An O atom (neighbours In at 2.12 Å (which has 4 O), In at 2.14 Å (5 O), In at 2.29 Å (6 O), In at 2.36 Å (6 O); 2.42 Å from the defect) at an O vacancy holding two H (charge 0; as two H on metals; the missing O was bonded to 3 In; nearest metals In at 2.0 Å, In at 2.1 Å, In at 2.3 Å, In at 2.8 Å and In at 3.3 Å) in In-Zn-O in the amorphous phase (In:Zn at. ratio 5:1) was studied in r2SCAN ΔSCF (remark: not checked against measurements; a learned potential made the glass), where its O 1s core-level binding energy shift relative to the O average in the defect-free film equals 0.26 eV.

An O atom (bonded to H and C, and to Hf of the surface) of intact adsorbed EtOH on non-crystalline HfO2 carrying 6.7 OH per nm² of surface (adsorbed at an areal density of 0.84/nm²) was studied in HSE06 ΔSCF on r2SCAN+rVV10 geometries (remark: not checked against measurements; one small patch, and a learned potential made the glass), where its core-level O 1s binding-energy shift (relative to O bonded to H and C in gaseous EtOH) equals -0.69 eV.